DFT results

At the r2SCAN level, the (010) surface of Cs6Cr7Te10 in Amm2 shows a surface energy per unit area of 0.10 J m⁻². According to r2SCAN, Li3Ta2NbIr3Ga3 in P3m1 has an E_form of -0.66 eV per atom.